r2SCAN predicts that an O atom (bonded to 2 In and 2 Zn; 3.32 Å from the defect) at an O vacancy holding two H (charge +2; as one H on metal and a hydroxyl; the missing O was bonded to 1 In, 1 Ga and 2 Zn; nearest metals Ga at 1.8 Å, Zn at 2.1 Å, In at 2.3 Å, Zn at 2.5 Å and Zn at 3.3 Å) in amorphous InGaZnO<sub>4</sub> quenched at 270 K/ps (remark: not checked against measurements; a learned potential made the glass; without the cell's charged background, about 0.2 eV higher per unit of positive charge; with the core hole its sign may differ) has an initial-state O 1s core-level shift (CLS) from the mean O binding energy in the defect-free film of 0.28 eV and an initial-state O 1s core-level binding energy shift relative to the same atom in the defect-free structure of 0.55 eV.